hexagonal Sc5NiSi3 in P63/mcm | GGA-PBE | net magnetic moment μ 0.00 μB/atom
monoclinic CoPt3Sn2Se12 in P2 | r²SCAN+rVV10 | Se p character at E_F 83 %